Calculations on Sr2YPd4Ga3 (P-4m2) with r2SCAN yield a D(E_F) of 0.58 per eV per atom. With r2SCAN+rVV10, we obtain for CsVS3 (P-1) a V_zz(Cs) of 4.78 ×10²¹ V/m², an asymmetry parameter of the electric field gradient at Cs of 0.51, a size of the Cs NMR quadrupolar coupling C_Q of 0.396 MHz, a highest pure quadrupole resonance frequency of cesium of 0.083 MHz, a V_zz(V) of -4.68 ×10²¹ V/m² and an asymmetry parameter of the electric field gradient at V of 0.54. With r2SCAN, we obtain for SrIrIn4 (Pmma) a rigidity modulus of 39.0 GPa, an E of 97.8 GPa, a Poisson's ratio of 0.25, a crystal density of 8.44 g/cm3, a K of 65.6 GPa and an elastic anisotropy (universal index) of 0.24. Calculations on Sc3Zr3IrTe2 (P-62m) with r2SCAN yield an average volume per atom of 21.5 A^3/atom. With r2SCAN+rVV10, we obtain for ZnGaAlTe2Se2 (P1) a size of the Ga NMR quadrupolar coupling C_Q of 1.84 MHz, a highest pure quadrupole resonance frequency of gallium of 0.925 MHz, a V_zz(Al) of -0.27 ×10²¹ V/m², an asymmetry parameter of the electric field gradient at Al of 0.86, a size of the Al NMR quadrupolar coupling C_Q of 0.944 MHz and a highest pure quadrupole resonance frequency of aluminum of 0.255 MHz. With r2SCAN+U, we obtain for CaNi2O4 (P2/c) a Bader volume averaged over Ca sites of 12.4 Å3, a Bader volume averaged over Ni sites of 7.5 Å3 and a Bader volume averaged over O sites of 12.7 Å3. With r2SCAN, we obtain for Sc3Ru2 (I4/mmm) a rigidity modulus of 48.4 GPa, an E of 126 GPa, a Poisson's ratio of 0.30, a crystal density of 6.11 g/cm3, a K of 98.2 GPa and an elastic anisotropy (universal index) of 0.63. Calculations on Ni2PdSn (Fm-3m) with r2SCAN yield a reflectance at 450 nm of 46 %, a reflectance at 550 nm of 54 %, a reflectance at 633 nm of 59 % and a reflectance at 650 nm of 60 %. Calculations on RaSrGdBiO6 (C2/c) with r2SCAN yield an average volume per atom of 16.0 A^3/atom. Calculations on MgCoSi2O6 (C2/c) with r2SCAN+U yield a per-atom electron population of the occupied Co(3d) states of 7.2, an occupied Co 3d band centre relative to the VBM of -2.41 eV, a per-atom electron population of the occupied Si(3p) states of 0.9, an occupied Si 3p band centre relative to the VBM of -5.70 eV, a per-atom electron population of the occupied O(2p) states of 5.2 and an occupied O 2p band centre relative to the VBM of -3.96 eV. With HSE06, we obtain for BaTi(AsO4)2 (P-3) a calculated E_g^dir of 4.78 eV and a calculated band gap with SOC of 4.60 eV. Calculations on Zr2ON2 (Cm) with r2SCAN with spin–orbit coupling yield a valence-band spin splitting of 0.00 meV and a SOC-induced conduction-band spin splitting of 0.00 meV. Calculations on Mg2Ni2Zn (Immm) with r2SCAN yield a real relative permittivity (n² − k²) at 633 nm of -6.7 and an imaginary part of the dielectric constant at a wavelength of 633 nm of 17. Calculations on CeCrS3 (Pnma) with r2SCAN yield an effective hole mass parallel to b of 2.3 m0 and a hole effective mass along the c axis of 46 m0. Calculations on Rb2AsHCl6 (Cm) with r2SCAN+rVV10 yield an occupied H 1s band centre relative to the VBM of -5.80 eV, a per-atom electron population of the occupied Cl(3p) states of 5.5 and an occupied Cl 3p band centre relative to the VBM of -2.09 eV. With r2SCAN, we obtain for NdPtSi (I41md) (remark: metallic, and in good metals electrons carry most of the heat) a ratio of bulk modulus to shear modulus of 2.90, a longitudinal sound velocity of 4.35 km/s, a S-wave velocity V_S of 2.11 km/s, an average speed of sound of 2.37 km/s, a Debye temp. of 255 K and a κ_min of 0.62 W m⁻¹ K⁻¹.